Computed values

trigonal Mg2Cd4S5Se [P3m1], Ag_{Mg} (next to 1 S and 3 Se), 1 of 6 replaced by GGA-PBE -> substitution energy E_sub 3.3 eV